Simulation summary

amorphous oxide of Ga and Zn in the atomic ratio 1:5, Zn atom (bonded to 4 O; to 5 O without the defect; 2.37 Å from the defect) at an O vacancy (charge +2; the missing O was bonded to 1 Ga and 3 Zn; nearest metals Zn at 2.3 Å, Zn at 2.4 Å, Zn at 2.5 Å, Ga at 3.1 Å and Zn at 3.4 Å)
functional: DFT-r2SCAN
remark: not checked against measurements; a learned potential made the glass; includes a lasting rearrangement of the glass; without the cell's charged background, about 0.2 eV higher per unit of positive charge; with the core hole its sign may differ
initial-state Zn 1s binding energy relative to the average for zinc in the defect-free film: 0.14 eV
initial-state zinc 1s core-electron binding energy minus that of the same atom without the defect: 0.50 eV

bare InAs(110), etch step COF2(g) → COF (on 1 As) + F (on 1 In) (COF2 breaking its C-F bond), 1.57 nm² cell
functional: RPBE//r2SCAN+rVV10
remark: not checked against measurements; a higher saddle may lie on the way; the path starts from an adduct; the saddle covers only a later part of the step
ΔE‡ relative to the adsorbed state: 0.79 eV
transition state energy with respect to the separated reactants: 0.85 eV
Ea,overall (largest rise from any state to a later one): 0.85 eV

pristine Ir(111), band of the Ir-Si stretch of Si bonded to three C and Ir (mixed with the skeletal bend at Si bonded to three C and Ir; one mode per cell) at the reacting site before the step SiMe3* → SiMe2* + Me* (earlier: SiMe3(NMe2) dissociates at its bond to NMe2), 1.0 nm² per periodic cell
functional: r2SCAN+rVV10
average length of the stretching bonds: 2.414 Å
interatomic force constant along the bond axis, from the Cartesian Hessian: 5.6 eV/Å²
contrib. of named motion to band: 41 %

CH₃CH(CH₃)OH* → CH₃CH(CH₃)O* + H* on Rh(111) with 1.3 hfac ligands per nm² preadsorbed, 1.57 nm² cell, hfac: hexafluoroacetylacetonate
functional: optB88-vdW//rev-vdW-DF2
remark: the same calculation in rev-vdW-DF2 missed its lab check on clean surfaces' barriers; the barrier may be too high, as the path starts above the reactants' lowest state; any barrier to entering the layer is left out
saddle-point energy with respect to the gaseous reactant: -0.26 eV

yttrium-doped ZrO₂ in the polar Pca2_1 phase, Y on 12.5% of cation sites with compensating V_O on 3.12% of O sites, in-plane cell vectors of the polar phase's (111) plane scaled by +2% biaxial strain, own orientation of lowest energy, one special quasi-random Zr₂₈Y₄O₆₂ cell
functional: r2SCAN+rVV10
remark: not checked against measurements; the polar phase is strongly distorted; a more distorted form of the stress-free polar phase is lower; the best-oriented polar phase is strongly distorted
film energy relative to the polar orthorhombic phase (Pca2_1) film: 0.0 meV per formula unit

reaction ZrCpCl3* + Si* → ZrCpCl2* + SiCl* on Si-terminated ZrSi2(021) (axes c < a < b)
functional: RPBE//rev-vdW-DF2
remark: this method puts whole depositions too far uphill
reaction energy at infinite separation of the adsorbed species: -0.66 eV

reaction MoCp2* → Mo(Cp)* + (Cp)* on Si-terminated Mo5Si3(110)
functional: r2SCAN+rVV10//rev-vdW-DF2
remark: this method puts whole depositions too far uphill
reaction energy at infinite separation of the adsorbed species: -0.53 eV

amorphous oxide of In and Zn in the atomic ratio 1:5, Zn atom (bonded to 4 O; 2.88 Å from the defect) at an O vacancy (charge +2; the missing O was bonded to 4 Zn; nearest metals Zn at 1.9 Å, Zn at 2.0 Å, Zn at 2.1 Å, Zn at 2.9 Å and Zn at 3.3 Å)
functional: LAK on r2SCAN geometries
remark: such values missed their lab check; a learned potential made the glass
C_Q (e²qQ/h) of ⁶⁷Zn: 17.1 MHz

reaction Si₂H₆* + Br* → SiH₃SiH₂* + HBr* on Mo/Si-terminated tetragonal MoSi₂(110)
functional: optB88-vdW//rev-vdW-DF2
remark: not checked against measurements; an adsorbate has partly split
reaction energy at infinite separation of the adsorbed species: 1.06 eV

CdF₂(111) surface, reaction Cd(OCH3)* + F* + CH3OH(g) → Cd(OCH3)2* + HF(g) at a top Cd atom (originally bonded to 7 F), 1.50 nm² slab cell
functional: RPBE//r2SCAN+rVV10
remark: not checked against measurements; a state may be metastable
reaction energy for uptake of the ligand: 0.49 eV

gas-phase reaction of WOCl₄ with CH₃C(O)OH giving WO(CH₃C(O)O)Cl₃ and HCl
functional: r2SCAN-D4//ωB97X-D3(BJ)
remark: the same calculation in ωB97M-V missed its lab check on activation energies
298 K activation enthalpy for the singlet channel measured from the separated-reactant asymptote: -16.6 kJ mol⁻¹

freestanding (101)-oriented ZrO₂ thin film 8 cation layers thick, cut from the ferroelectric orthorhombic Pca2_1 phase, polar axis [001], H₂O-covered surfaces (3 H₂O/37 Å² each)
functional: r2SCAN+rVV10
remark: not checked against measurements; it may have no barrier to the lower form; only metastable
(d_7,8 − d_bulk)/d_bulk for cation planes numbered from the +P face: 3.1 %

amorphous oxide of In and Zn in the atomic ratio 2:1, Zn atom (bonded to 5 O; 2.73 Å from the defect) at interstitial H (charge +1; as a hydroxyl; nearest metals In at 2.5 Å, In at 2.6 Å, Zn at 2.7 Å, In at 2.8 Å and Zn at 2.9 Å)
functional: LAK on r2SCAN geometries
remark: such values missed their lab check; a learned potential made the glass
C_Q (e²qQ/h) of ⁶⁷Zn: -18.2 MHz

Mo₃Si [Pm-3n], Cr₃Si-type, uniaxial tension along [111], other stress components relaxed
functional: DFT-r2SCAN
transverse strain ε_[1-10] under an applied tensile strain of 15%: -3.9 %
transverse strain ε_[1-10] under an applied tensile strain of 17.5%: -4.5 %
transverse strain ε_[1-10] under an applied tensile strain of 20%: -5.1 %
transverse strain ε_[1-10] under an applied tensile strain of 22.5%: -5.8 %
transverse strain ε_[1-10] under an applied tensile strain of 25%: -6.5 %

4H-SiC [P6₃mc], defect pair of Ge substituting for Si and P substituting for Si, 4H polytype, charge +1, on the Si site with 4 C at 1.89 to 1.90 Å and the Si site with 4 C at 1.88 to 1.89 Å, atom: P with 4 C at 1.81 to 1.82 Å, part of the defect
functional: r2SCAN ΔSCF
remark: such values missed their lab check, which had only other elements
ΔEB(P 2p) relative to P_Si (q = +1): -0.02 eV
P 2p BE shift due to initial-state effects, relative to the P-on-Si defect at q = +1: -0.03 eV
final-state screening term in ΔEB(P 2p) relative to P_Si(q = +1): 0.01 eV

dissociation of adsorbed SiH₂Cl₂ into adsorbed SiH₂Cl and adsorbed Cl on Ni-terminated δ-Ni₂Si(100), axes ordered b < a < c, at a PF₃ precoverage of 2.9 nm⁻², slab cell with a surface area of 1.05 nm²
functional: rev-vdW-DF2
remark: this method missed its lab check on clean surfaces' barriers; the layer rearranges into a higher form than its reference, and a lower one may exist; it may split as it lands; the barrier may be too low, as DFT didn't follow the whole path
forward activation barrier from the adsorbed reactant: 0.57 eV